Cs3Pr(PO4)2 (P-3m1, No. 164)
functional: r2SCAN
atomic volume: 18.7 Å³ per atom

Tl5YF8 (I-4, No. 82)
functional: r2SCAN
atomic volume: 18.4 Å³ per atom

GdNi2Ir3 (P6/mmm, No. 191)
functional: r2SCAN
atomic volume: 15.7 Å³ per atom

BaIn6Bi4 (P-6m2, No. 187)
functional: r2SCAN+rVV10
atomic volume: 32.2 Å³ per atom

La8Ru3Ir (Cm)
functional: r2SCAN
atomic volume: 35.6 Å³ per atom

Co3ZnAl4 (P4/mmm, No. 123)
functional: r2SCAN
atomic volume: 12.2 Å³ per atom

AgPd2S4 (Fd-3m, No. 227)
functional: r2SCAN
atomic volume: 19.2 Å³ per atom

KVOBr4 (C2, No. 5)
functional: r2SCAN+rVV10
atomic volume: 25.9 Å³ per atom